We ran HSE on Cl4 F2 Os1 Rb2 [C2/m] and found that its computed energy gap between occupied and unoccupied states is 2.174 eV and its maximum atom-resolved spin moment is 1.181 Bohr magnetons. We ran HSE on the (100) surface of Cu8Si [I4/mmm] (15.0 Å film) and found that its DOS near EF (about ±0.2 eV) is 0.230 states/eV per atom. When the Li_Sn defect in Sn1 Ti3 [Pm-3m] (1-in-8 replacement) is calculated with GGA-PBEsol, the DOS near EF (about ±0.4 eV) is 1.400 states/eV per atom. We ran LC-ωPBE on Ca1 H1 Sb1 Zn1 [R3m] and found that its computed largest gap near EF is 4.938 eV and its computed energy gap between occupied and unoccupied states is 4.938 eV. We ran GGA-PBEsol on the neutral Ti_Hf defect in Hf1 N2 Ti1 [P6₃/mmc] (cell size N_atoms = 32) and found that its DOS near EF (about ±0.4 eV) is 0.203 states/eV per atom. When the Lu_Mo defect (site 1 of 2) in beta′-MoO₃ (1-in-8 replacement) is calculated with BEEF-vdW (remark: doubtful: it includes the strain energy of another functional's geometry), the substitution energy E_sub is 2.0 eV. We ran GGA-PBEsol on the neutral Zn_P defect (5-fold site) in Ca2 Ir4 P3 Zn1 [P-4m2] (30-atom supercell, elemental reference states) and found that its E_f is 1.4 eV. We ran r²SCAN+D4 on Cd2 Hg1 Se5 Zn2(11-20) surface [R3m] (film thickness 4.2 Å) and found that its valence band maximum below the vacuum level is 5.9 eV. We ran r²SCAN on the Si_Ga defect in Ga1 I4 Na3 [I4/mmm] (1-in-4 replacement) and found that its computed energy gap between occupied and unoccupied states is 0.000 eV. We ran DFT-LDA on Cr8N [P42/mnm] (remark: doubtful: the cells may be in different spin or electronic states, so their differences needn't come from the stated change) and found that its DOS near EF (about ±0.4 eV) is 1.011 states/eV per atom. We ran GAM on the Mn_Si defect (10-fold site) in Si3 Ta5 [Fmmm] (1-in-12 replacement) and found that its DOS near EF (about ±0.4 eV) is 0.357 states/eV per atom, its spin polarization near the Fermi level is -8.80 %, its total magnetization of the cell is 3.777 Bohr magnetons and its maximum atom-resolved spin moment is 3.368 Bohr magnetons. When the neutral v_Mg defect (next to 10 Mg) in Mg11 Ni1 Sr1 [P-1] (cell size N_atoms = 26) is calculated with r²SCAN, the average outward relaxation of the first-neighbor shell around the defect is -0.041 Å and the largest atomic shift in the host crystal is 0.236 Å. When Al2 Ge1 Mn1(001) surface [Cmcm] (film thickness 15.7 Å) is calculated with HSE, the computed electronic band gap is 0.0 eV. When the (100) surface of CaRhNiSi2 [I-4m2] (4.0 Å film) is calculated with r²SCAN, the vacuum work function is 4.1 eV. When the (11-20) surface of CoNiCu3 [R3m] (5.0 Å film) is calculated with r²SCAN+rVV10, the DOS near EF (about ±0.2 eV) is 0.562 states/eV per atom, the spin polarization near the Fermi level is -35.15 % and the maximum atom-resolved spin moment is 2.108 Bohr magnetons. When Br1 I2 La1(001) surface [P2₁/m] (film thickness 15.0 Å) is calculated with HSEsol+SOC, the computed direct band gap is 3.392 eV. We ran r²SCAN+D3(BJ)+SOC on Se substituting for Cl in Ba3SiCl2 [Immm] (1 in 10) (remark: doubtful: it includes the strain energy of another functional's geometry) and found that its substitution energy E_sub is 0.3 eV. When Ag2 Hg1 S3 Si1 Te1 [Cm] is calculated with HSEsol, the computed electronic band gap is 1.0 eV. We ran HSE on Al substituting for Ga in LiGaI4 [I-4] (1 in 5) and found that its cell parameter a is 6.796 Å, its c-axis length is 11.32 Å, its ⟨dNN⟩ (dopant site, 4-fold coordination) is 2.551 Å and its atomic volume change ΔΩ/Ω0 is 1.465 %. When the (110) surface of CoNiSi [Pnma] (8.8 Å film) is calculated with HSE03, the net magnetization is 0.5 μB/atom. We ran r²SCAN on Ba1 Nb1 O6 Rh1(11-20) surface [P312] (film thickness 10.5 Å) and found that its surface energy is 0.5 J m-2. We ran r²SCAN on the (110) surface of Zn2OS [I-42d] (3.5 Å film) and found that its electron affinity (EA) is 3.4 eV. When Mo3Zn [Pm-3n] is calculated with HSE, the DOS near EF (about ±0.4 eV) is 0.522 states/eV per atom. We ran GGA-PBEsol on the Au_Tl defect (site 1 of 2) in K1 Tl1 [P6₃/mmc] (1-in-16 replacement) (remark: doubtful: the moment doesn't fit the electron count, so bands are partly filled on this k-mesh) and found that its total magnetization of the cell is 1.383 Bohr magnetons and its maximum atom-resolved spin moment is 0.060 Bohr magnetons. We ran GGA-PBEsol on a neutral Pt vacancy in PtAl4Si [R-3m] (24-atom cell, from the pure elements) and found that its E_f is 4.0 eV. We ran r²SCAN on Ta substituting for Ca in CaMgSn6 [P4/mmm] (1 in 4) and found that its cell parameter a is 4.731 Å, its c-axis length is 9.227 Å, its ⟨dNN⟩ (dopant site, 12-fold coordination) is 3.162 Å and its atomic volume change ΔΩ/Ω0 is -1.071 %. We ran HISS on the (100) surface of LaRhNiGa2 [P4/nmm] (6.4 Å film) and found that its vacuum work function is 3.7 eV. We ran r²SCAN on the (001) surface of CsNaZnS2 [C2/c] (8.2 Å film) and found that its computed electronic band gap is 2.6 eV. We ran GGA-PBEsol on the neutral Ge_Si defect (site 2 of 3) in Ge7 Si3 Sn6 [Pm] (32-atom supercell, elemental reference states) and found that its E_f is -0.1 eV. We ran r²SCAN on an ultrathin sheet of F6 Ni1 Sn2 and found that its electron affinity (EA) is 4.0 eV. When Cl1 H2 Ho1 O2 [P2₁/m] is calculated with HISS, the computed electronic band gap is 6.9 eV. When a neutral Ca interstitial in Ca6VO8 [I4/mmm] (30-atom cell) is calculated with WC (remark: doubtful: the average over energy may be far from the value at the Fermi level itself, and can even change the other way), the DOS near EF (about ±0.4 eV) is 0.186 states/eV per atom.